| crystal | system | functional | remark | reactive adsorption energy from the gas (negative if exothermic) [eV] |
|---|---|---|---|---|
| acetylacetone (enol) adsorbed on amorphous SiO2 with 4.1 Si-CH3 per nm² | coverage 0.69 per nm², reacted: C6H11O2 (with CH3 from the surface, on Si), 1 O-H bond opened and 1 C-C and 1 O-H bonds formed | rev-vdW-DF2//r2SCAN+rVV10 | not checked against measurements; one small patch, and a learned potential made the glass; other products may be lower | -1.24 |
| ZnMe2 adsorbed on bare CoSi2(111), ending in a Si-Co-Si trilayer | coverage 0.91 per nm², reacted: split into ZnCH3 (on Co) and CH3 (on Si), 1 Zn-C bond opened | vdW-DF2 | not checked against measurements; other products may be lower | -1.50 |
| AlMe3 adsorbed on fluorinated monoclinic HfO2(-111), with 18.3 F per nm² | coverage 0.76 per nm², reacted: split into AlCH3 (on F) and C2H6 (unbound), 2 Al-C bonds opened and 1 C-C bond formed | ωB97M-V//r2SCAN+rVV10 | not checked against measurements; counts from the monomer, though the vapour can be largely dimers; the surface is metastable, as it has a lower form; other products may be lower | -1.08 |
| Si2H6 adsorbate on the clean (0001) surface of cobalt | coverage 1.19 per nm², reacted: split into Si2H4 (on Co) and 2 × H (on Co), 2 Si-H bonds opened | r2SCAN+rVV10 | this method missed its lab check; other products may be lower | -4.08 |
| F2/O-terminated TiN(111), the O filling every site of the would-be next N layer | coverage 1.08 per nm², reacted: split into 2 × F (on Ti), 1 F-F bond opened | rev-vdW-DF2 | not checked against measurements; an idealized termination; other products may be lower | -7.90 |
| B2H6 on an amorphous InGaZnO4 film surface with [OH] = 6.9 nm⁻² | coverage 0.86 per nm², reacted: split into B2H5 (on O) and H (on Ga), 1 B-H bond opened | r2SCAN+rVV10 | not checked against measurements; one small patch, and a learned potential made the glass; the surface is metastable, as it has a lower form; other products may be lower | -1.45 |
| HCOOH adsorbed on Cl-terminated Si(100)-(2×1) with one Cl per dimer atom | coverage 0.85 per nm², reacted: 1 of its O on 1 Si, its C on 1 Si, inserted into a surface bond, and in the surface 1 Si-Si bond opened | rev-vdW-DF2//r2SCAN+rVV10 | not checked against measurements; other products may be lower | -0.13 |
| CF2 on Ta-ended bare θ-TaN(0001) | coverage 1.12 per nm², reacted: split into CF (on Ta) and F (on Ta), 1 C-F bond opened | vdW-DF2 | the same calculation in r2SCAN+rVV10 missed its lab check; the surface is metastable, as it has a lower form; other products may be lower | -5.81 |
| SiH3(NiPr2) adsorbed on Mo(110)-(2×1)-O with 0.5 ML O in threefold hollows | coverage 0.89 per nm², reacted: split into SiC6H16N (on O) and H (on Mo), 1 Si-H bond opened | vdW-DF2 | not checked against measurements; other products may be lower | -1.53 |
| PH3 adsorbate on a bare β-Si3N4(0001) slab | coverage 0.67 per nm², reacted: split into PH2 (on Si) and H (on N), 1 P-H bond opened | HSE06-D3//r2SCAN+rVV10 | not checked against measurements; the surface is metastable, as it has a lower form; other products may be lower | -2.32 |
| Si2H6 on clean α-Al2O3(0001) | coverage 0.73 per nm², reacted: split into Si2H5 (on O) and H (on Al), 1 Si-H bond opened | HSE06-D3//r2SCAN+rVV10 | not checked against measurements; other products may be lower | -1.59 |
| atomic oxygen on hydrogen-terminated germanium (110) with one hydrogen per top-layer germanium atom | coverage 0.74 per nm², reacted: OH (with H from the surface, on Ge) | RPBE-D3//r2SCAN+rVV10 | not checked against measurements; other products may be lower | -5.28 |
| HCHO adsorbed on the hydrogen-terminated Si0.5Ge0.5(100) surface with a (2×1) dimer reconstruction and a single H on each dimer atom | coverage 0.82 per nm², reacted: CH3O (with H from the surface, on Si) | r2SCAN+rVV10 | not checked against measurements; one random arrangement of the alloy; other products may be lower | -2.12 |
| HCl adsorbed on OH/H2O-terminated GaN(0001), 3 OH and 1 H2O per 4 top Ga atoms | coverage 0.95 per nm², reacted: split into Cl (unbound) and H (on O), 1 Cl-H bond opened | RPBE-D3//r2SCAN+rVV10 | not checked against measurements; the slab has an unscreened polarization field; the surface is metastable, as it has a lower form; other products may be lower | -0.72 |
| H2S/m-ZrO2(001) (clean surface) | coverage 0.93 per nm², reacted: split into SH (on Zr) and H (on O), 1 S-H bond opened | rev-vdW-DF2//r2SCAN+rVV10 | not checked against measurements; the surface is metastable, as it has a lower form; other products may be lower | -2.06 |
| SiH2Br2 adsorbate on the clean (111) surface of copper | coverage 1.14 per nm², reacted: split into SiH2Br (on Cu) and Br (on Cu), 1 Br-Si bond opened | vdW-DF2 | the same calculation in r2SCAN+rVV10 missed its lab check; other products may be lower | -0.64 |
| CF2 adsorbed on bare AlN(10-10) | coverage 1.08 per nm², reacted: split into CF (on Al and N) and F (on Al), 1 C-F bond opened | HSE06-D3//r2SCAN+rVV10 | not checked against measurements; other products may be lower | -5.06 |
| NbCl5 adsorbed on bare anatase TiO2(101) | coverage 0.86 per nm², reacted: split into NbCl4 (on O and Ti) and Cl (on Ti), 1 Nb-Cl bond opened | r2SCAN+rVV10 | not checked against measurements; other products may be lower | -2.51 |
| RuO4 adsorbed on bare Ir(111) | coverage 0.98 per nm², reacted: split into RuO3 (on Ir) and O (on Ir), 1 Ru-O bond opened | vdW-DF2 | the same calculation in r2SCAN+rVV10 missed its lab check; other products may be lower | -2.61 |
| HCl adsorbed on bare Ru(10-10) | coverage 1.09 per nm², reacted: split into Cl (on Ru) and H (on Ru), 1 Cl-H bond opened | r2SCAN+rVV10 | this method missed its lab check | -2.57 |
| MoCl5 on clean C54-TiSi2(001) | coverage 0.64 per nm², reacted: split into MoCl3 (on Si and Ti) and 2 × Cl (on Ti), 2 Mo-Cl bonds opened | r2SCAN+rVV10 | not checked against measurements; the thin slab distorts; the surface is metastable, as it has a lower form; other products may be lower | -8.09 |
| MoO2Cl2 adsorbate on a bare β-Ga2O3(010) slab | coverage 0.73 per nm², reacted: split into MoO2Cl (on Ga and O) and Cl (on Ga), 1 Mo-Cl bond opened | rev-vdW-DF2//r2SCAN+rVV10 | not checked against measurements; the surface is metastable, as it has a lower form; other products may be lower | -3.69 |
| adsorbed H2S on clean ZrN(100) | coverage 0.73 per nm², reacted: split into SH (on Zr) and H (on Zr), 1 S-H bond opened | r2SCAN+rVV10 | this method missed its lab check; other products may be lower | -2.33 |